Computed values

With PBE+D3(BJ), we obtain for trigonal ordered SnS₀.₇₅Se₁.₂₅ (space group P3m1) an E_form of -0.20 eV per atom.
With AM05, we obtain for trigonal AuSbSe₂ (space group P3m1) an E_form of 0.19 eV per atom.
Calculations on MoV3O8 (space group C2/m) with rev-vdW-DF2 (remark: doubtful: it includes the strain energy of another functional's geometry) yield an E_form of -2.43 eV per atom.
With DFT-LDA, we obtain for monoclinic AlVAs₂I₂ (space group Cm) (remark: doubtful: it includes the strain energy of another functional's geometry) an E_form of -0.33 eV per atom.